DFT results

We ran ωB97X-D3(BJ) on the reactant complex for gas-phase oxidative addition of H$_2$O to Co(CO)$_2$(NO) to give CoH(OH)(CO)$_2$(NO) (singlet) (remark: spin-contaminated) and found that its O–H distance (bond broken in the reaction) is 0.97 Å, its Mayer bond order of the O–H bond broken in the reaction is 0.98, its distance between the Co and O atoms that become bonded in the reaction is 2.20 Å, its Mayer bond order (MBO) of the Co–O bond created during the reaction is 0.24, its distance between the Co and H atoms that become bonded in the reaction is 2.65 Å and its Mayer bond order (MBO) of the Co–H bond created during the reaction is 0.00. When the gas-phase oxidative addition MoCp2 + H2O → MoHCp2(OH) is calculated with ωB97X-D3(BJ), the internuclear distance R(O-H) of the ruptured bond in the reaction product is 2.42 Å, the O-H Mayer BO (cleaved bond, product) is 0.00, the distance between the newly bonded Mo and O atoms in the product is 2.04 Å, the Mayer bond order (MBO) of the newly formed Mo–O bond in the product is 0.85, the distance between the newly bonded Mo and H atoms in the product is 1.66 Å and the Mayer bond order (MBO) of the newly formed Mo–H bond in the product is 0.84. When the vapor-phase oxidative addition (OA) step IrH(CO)$_3$ + H$_2$O → IrH$_2$(OH)(CO)$_3$ is calculated with ωB97X-D3(BJ), the internuclear distance R(O-H) of the ruptured bond in the reaction product is 2.57 Å, the O-H Mayer BO (cleaved bond, product) is 0.00, the distance between the newly bonded Ir and O atoms in the product is 2.04 Å, the Mayer bond order (MBO) of the newly formed Ir–O bond in the product is 0.74, the distance between the newly bonded Ir and H atoms in the product is 1.60 Å and the Mayer bond order (MBO) of the newly formed Ir–H bond in the product is 0.83. When the transition state of the gas-phase oxidative addition CoCp(CO) + H2O → CoHCp(OH)(CO) (triplet path) is calculated with ωB97X-D3(BJ), the length of the breaking O–H bond is 1.65 Å, the Mayer bond order of the breaking O–H bond is 0.18, the Co···O separation in the nascent bond is 1.90 Å, the Mayer bond order of the forming Co-O bond is 0.86, the Co···H separation in the nascent bond is 1.46 Å and the Mayer bond order of the forming Co-H bond is 0.68. We ran ωB97X-D3(BJ) on gaseous HOCl⁺ (doublet, cation of: hypochlorous acid) and found that its O–H separation is 0.991 Å, its O–Cl separation is 1.561 Å and its ∠Cl–O–H is 110 deg. We ran ωB97X-D3(BJ) on the gas-phase oxidative addition MoCp2 + CH3OH → MoH(CH3O)Cp2 and found that its internuclear distance R(O-H) of the ruptured bond in the reaction product is 2.46 Å, its O-H Mayer BO (cleaved bond, product) is 0.00, its distance between the newly bonded Mo and O atoms in the product is 2.03 Å, its Mayer bond order (MBO) of the newly formed Mo–O bond in the product is 0.76, its distance between the newly bonded Mo and H atoms in the product is 1.66 Å and its Mayer bond order (MBO) of the newly formed Mo–H bond in the product is 0.84. We ran ωB97X-D3(BJ) on the gas-phase oxidative addition IrCp(CO) + H2O → IrHCp(OH)(CO) and found that its internuclear distance R(O-H) of the ruptured bond in the reaction product is 2.46 Å, its O-H Mayer BO (cleaved bond, product) is 0.00, its distance between the newly bonded Ir and O atoms in the product is 2.02 Å, its Mayer bond order (MBO) of the newly formed Ir–O bond in the product is 0.78, its distance between the newly bonded Ir and H atoms in the product is 1.58 Å and its Mayer bond order (MBO) of the newly formed Ir–H bond in the product is 0.88. When the gas-phase reaction Si(CH3)3(N(CH3)2) + Si(O)(OSiH3)3 → Si(CH3)3(N(CH2)(CH3)) + Si(OH)(OSiH3)3 (second reactant: a molecular model of a non-bridging oxygen, which is an Si-O radical; surface modeled: silica) is calculated with ωB97X-D3(BJ), the newly formed O–H bond distance in product 2 is 0.96 Å, the O–H Mayer bond order in the second product (new bond) is 0.93 and the O Hirshfeld charge (reaction site, product 2) is -0.31 e. We ran ωB97X-D3(BJ) on the gas-phase abstraction pathway from SiH$_2$I$_2$ + OH to SiHI$_2$ + H$_2$O and found that its newly formed O–H bond distance in product 2 is 0.96 Å, its O–H Mayer bond order in the second product (new bond) is 1.00 and its q$_{Hirshfeld}$(O) in product 2 is -0.33 e. We ran ωB97X-D3(BJ) on the transition state of the gas-phase oxidative addition CoCp(CO) + CH3OH → CoH(CH3O)Cp(CO) (triplet path) and found that its length of the breaking O–H bond is 1.64 Å, its Mayer bond order of the breaking O–H bond is 0.17, its Co···O separation in the nascent bond is 1.90 Å, its Mayer bond order of the forming Co-O bond is 0.75, its Co···H separation in the nascent bond is 1.46 Å and its Mayer bond order of the forming Co-H bond is 0.67. When gas-phase CH$_3$OH oxidative addition to the (acac)Rh fragment giving (acac)RhH(CH$_3$O) (acac: acetylacetonate) is calculated with ωB97X-D3(BJ), the internuclear distance R(O-H) of the ruptured bond in the reaction product is 2.61 Å, the O-H Mayer BO (cleaved bond, product) is 0.00, the distance between the newly bonded Rh and O atoms in the product is 1.98 Å, the Mayer bond order (MBO) of the newly formed Rh–O bond in the product is 0.69, the distance between the newly bonded Rh and H atoms in the product is 1.49 Å and the Mayer bond order (MBO) of the newly formed Rh–H bond in the product is 0.98. When the transition state of the gas-phase oxidative addition WCp2 + H2O → WHCp2(OH) (triplet path) is calculated with ωB97X-D3(BJ), the length of the breaking O–H bond is 1.58 Å, the Mayer bond order of the breaking O–H bond is 0.23, the W···O separation in the nascent bond is 2.62 Å, the Mayer bond order of the forming W-O bond is 0.39, the W···H separation in the nascent bond is 1.74 Å and the Mayer bond order of the forming W-H bond is 0.67. When the gas-phase oxidative addition Ru(cymene) + H2O → RuH(cymene)(OH) (cymene: p-cymene) is calculated with ωB97X-D3(BJ), the reacting O-H bond distance in reactant 2 is 0.96 Å, the O-H Mayer BO (reacting bond, reactant 2) is 1.00 and the Hirshfeld charge on O in the second reactant is -0.33 e. We ran ωB97X-D3(BJ) on the transition state of the gas-phase oxidative addition Rh(MeCp) + H2O → RhH(MeCp)(OH) (triplet path) and found that its length of the breaking O–H bond is 1.48 Å, its Mayer bond order of the breaking O–H bond is 0.33, its Rh···O separation in the nascent bond is 2.04 Å, its Mayer bond order of the forming Rh-O bond is 0.60, its Rh···H separation in the nascent bond is 1.58 Å and its Mayer bond order of the forming Rh-H bond is 0.63. We ran ωB97X-D3(BJ) on the transition state of the gas-phase oxidative addition Ru(dmbd)(CO)2 + CH3OH → RuH(CH3O)(dmbd)(CO)2 (singlet path; dmbd: 2,3-dimethylbutadiene) and found that its length of the breaking O–H bond is 1.55 Å, its Mayer bond order of the breaking O–H bond is 0.21, its Ru···O separation in the nascent bond is 2.12 Å, its Mayer bond order of the forming Ru-O bond is 0.56, its Ru···H separation in the nascent bond is 1.59 Å and its Mayer bond order of the forming Ru-H bond is 0.63. We ran ωB97X-D3(BJ) on the gas-phase transition state leading from RhCl(CO) and CH$_3$OH to the oxidative-addition product RhH(CH$_3$O)Cl(CO) (singlet path) and found that its length of the breaking O–H bond is 1.47 Å, its Mayer bond order of the breaking O–H bond is 0.28, its Rh···O separation in the nascent bond is 2.02 Å, its Mayer bond order of the forming Rh-O bond is 0.55, its Rh···H separation in the nascent bond is 1.55 Å and its Mayer bond order of the forming Rh-H bond is 0.67.